Computed values

crystal  symmetry  method  cell volume per atom [Å3/atom]
SrLaAgSn  F-43m, No. 216  WC  29